{"formula": "Zr5TiN6", "sg": "P-3m1, trigonal", "xc": "r²SCAN", "Allen-Dynes logarithmic average frequency ωln calculated with the r2SCAN functional [meV]": 29.0, "clean-limit London penetration depth [nm]": 37, "ξ_clean (r²SCAN) [nm]": 45, "r2SCAN superconducting gap anisotropy on the Fermi surface [%]": 36, "electron–phonon coupling constant times mean square phonon energy in r2SCAN [meV²]": 1174}
{"formula": "(11-20)-oriented PtGe2S2 surface", "sg": "R-3, rhombohedral", "xc": "r²SCAN+rVV10", "surface energy σ [J/m^2]": 0.9}
{"formula": "Lu4Be3O9", "sg": "P2_1/c, monoclinic", "xc": "r²SCAN0", "calculated minimum direct energy gap [eV]": 6.65, "density [g/cm³]": 7.60, "energy relative to competing phases [meV/atom]": 76}
{"formula": "Cu26OTe20", "sg": "Pm, monoclinic", "xc": "r²SCAN", "shear modulus [GPa]": 19, "modulus of elasticity [GPa]": 51}
{"formula": "Cu3TiTa3O11", "sg": "C2", "case": "temperature: 300", "xc": "HSE06", "isotopically pure mean κL at 300 K (HSE06, BTE) [W/mK]": 2.08, "HSE06-BTE ratio of four-phonon to total scattering for heat-conducting modes at T = 300 K [%]": 14.1, "mean free path above which phonons carry half of the heat at 300 K (Boltzmann transport, HSE06) [nm]": 11.7}
{"formula": "ScTi4N5", "sg": "Immm, orthorhombic", "xc": "r²SCAN", "r2SCAN pairing gap variation over the Fermi surface, with spin-orbit correction if any [%]": 52, "clean-limit London penetration depth (r2SCAN, with any spin-orbit correction) [nm]": 42, "ξ0 (clean limit, r2SCAN + any SOC correction) [nm]": 59, "product λ⟨ω²⟩ of EPC constant and mean square phonon frequency in r2SCAN, with any SOC correction [meV²]": 1154, "logarithmic average phonon frequency ω_log in r2SCAN, including any spin-orbit correction [meV]": 32.6}
{"formula": "ZnGeTeO6", "sg": "P4_2nm, tetragonal", "xc": "r²SCAN", "K0 [GPa]": 206}
{"formula": "Ni7BeGe4", "sg": "Pm", "xc": "r²SCAN", "density [g/cm³]": 8.59, "cohesive energy (E_coh) [eV atom⁻¹]": 4.52, "density of states at the Fermi level [per eV per atom]": 0.445}
{"formula": "TlNbI2Br4", "sg": "P1", "xc": "r²SCAN+rVV10", "density [g/cm³]": 4.99, "cohesive energy (E_coh) [eV atom⁻¹]": 3.08}
{"formula": "LiCuTe", "sg": "F-43m, cubic", "case": "temperature: 300", "xc": "Boltzmann equation in PET-MAD, on a structure that the potential relaxed and DFT didn't", "mean relative phonon linewidth at 300 K (BTE, machine-learning potential) [%]": 5.43}
{"formula": "GdAlNb2O6", "sg": "C2/m, monoclinic", "xc": "r²SCAN", "remark": "the magnetic order is undecided", "magnetic moment [μB per atom]": 0.7}
{"formula": "CsInSi7Te12", "sg": "P1, triclinic", "xc": "HSE06", "ΔHf [eV atom⁻¹]": -0.3}